DFT results

TaWSe$_4$, two-dimensional (2D) nanosheet, using the TaWS$_4$ cell parameters
functional: DFT (PBEsol)
calculated electronic band gap: 0.0 eV

tetragonal Ba$_2$HfSi$_2$O$_8$ (P4bm)
functional: r2SCAN+rVV10
calculated electronic band gap: 4.8 eV

tetragonal TiWAl$_6$ (P4/mmm), (001) biaxial strain, ε$_∥$ = -2.4%, ε$_⊥$ = 0
functional: DFT (PBE)
calculated electronic band gap: 0.0 eV

InCuO (Pma2), at 4 GPa
functional: AM05
calculated electronic band gap: 0.0 eV

trigonal LaLuO$_3$ (P3m1)
functional: HSE06@PBE
calculated electronic band gap: 6.0 eV
observed: LaLuO3 (perovskite, Pnma): optical gap = 5.6 eV

tetragonal K$_2$TaNbO$_6$ (P4/mmm)
functional: DFT (PBEsol)
calculated electronic band gap: 1.6 eV
observed: KTa0.5Nb0.5O3 (alloy): band gap = 3.6 eV

2H-CuAlO$_2$ (P6$_3$/mmc)
functional: GW (G₀W₀@PBEsol)
calculated electronic band gap: 3.1 eV

CoPdNi2Si8 (Cm)
functional: WC
calculated electronic band gap: 0.0 eV

rhombohedral Sc$_2$InGaSe$_6$ (R3), (0001) plane strained biaxially by +3%
functional: GW (G₀W₀@PBE)
calculated electronic band gap: 1.3 eV

rhombohedral InGaO$_3$ (R3c)
functional: DFT-LDA
calculated electronic band gap: 1.9 eV
observed: InGaO3 (β-Ga2O3 type, C2/m): band gap = 3.3 eV (approximate)

trigonal Ni$_4$Cu$_3$Sn$_7$ (P3m1)
functional: DFT (PBEsol)
calculated electronic band gap: 0.0 eV

orthorhombic Cs$_3$K$_3$O$_2$Br$_2$ (Fmmm), using the Cs$_3$Rb$_3$O$_2$Br$_2$ cell parameters
functional: HSE06@PBE
calculated electronic band gap: 1.7 eV